Simulation summary

With r2SCAN+rVV10, we obtain for C8H8BiCl3N4 (P-1) an exfoliation energy of 20.9 meV/Å^2, an exfoliation energy of 30 meV/atom and an ionisation energy I of the free-standing layer of 6.47 eV.
Calculations on SiAsS (P-1, no. 2) with r2SCAN+rVV10 yield an exfoliation energy of 15.5 meV/Å^2, an exfoliation energy of 66 meV/atom, an ionisation energy I of the free-standing layer of 5.81 eV and a monolayer electron affinity χ of 3.74 eV.